First-principles data

Cs2U(BO3)2 (space group R-3m)
functional: r2SCAN+U
electron effective mass: 2.70 m_0

CuMg₃₀NbO₃₂ (space group P4/mmm, #123)
functional: DFT-r2SCAN
electron effective mass: 10.00 m_0

triclinic NbS₃
functional: r2SCAN+rVV10
electron effective mass: 0.61 m_0

GdPSe3S (space group P-1)
functional: r2SCAN+rVV10
electron effective mass: 0.99 m_0

Ba₅Bi₅O₁₃ (space group C2, #5)
functional: DFT-r2SCAN
electron effective mass: 0.87 m_0

CsRbAuSb (space group P21/m)
functional: r2SCAN+rVV10
electron effective mass: 0.52 m_0

NaLiNpSe₃ (space group P2₁/m, #11)
functional: r2SCAN+rVV10
electron effective mass: 12.00 m_0

Cs₄Na₂BiP (space group P-6m2, #187)
functional: r2SCAN+rVV10
electron effective mass: 0.18 m_0